Computed values

formula & symmetry & case & theory & result \\
\hline
NbTi$_{7}$N$_{8}$ & C2/m, monoclinic & uniaxial strain ∥ [100]: +2% & GFN1-xTB (tight binding) & cell volume per atom 8.7 Å3/atom \\
Ca$_{3}$AsSb & Pmm2, orthorhombic & - & B3LYP & calculated smallest valence-to-conduction band gap at the same k-point 1.792 eV \\
NbTaN$_{2}$ & Pmm2, orthorhombic & - & r²SCAN & D(E) averaged from about 0.2 eV below to about 0.2 eV above E$_{F}$ 0.040 states/eV per atom \\
BST50 (BaSrTi$_{2}$O$_{6}$) & Fm$\bar{3}$m, cubic & (001)-plane biaxial strain: +1.2% & GGA-PBEsol & cell volume per atom 12.4 Å3/atom \\